Simulation summary

| Formula | Space group | System | Functional | Result | measured |
|---|---|---|---|---|---|
| Xe | P63/mmc | at 4.5 GPa | r2SCAN+D3(BJ) | calculated direct band gap 7.370 eV | Xe (solid, Fm-3m) at ambient pressure: band gap 9.28 eV (exciton absorption spectrum) |
| Pt3TeS5 | Cm | -3% uniaxial strain along [010] | r2SCAN+D3(BJ) | lowest optical-branch frequency at the BZ center (negative for an imaginary mode) 56.54 cm^-1 | - |
| Ag₂BiSbSe₄ | P2/m | - | SCAN0 | volume per atom 24.1 Å³ per atom | - |
| Al₂BP₃ | P3m1 | at 1.5 GPa | AM05 | calculated direct band gap 1.289 eV | - |